## Pd3Zr5 (Pmmm, orthorhombic)
r2SCAN results
mean Bader basin volume (Zr): 17.2 Å³
mean Bader basin volume (Pd): 23.1 Å³

## Fe3Th7 (P6_3mc, hexagonal)
r2SCAN results
mean Bader basin volume (Th): 27.7 Å³
mean Bader basin volume (Fe): 19.7 Å³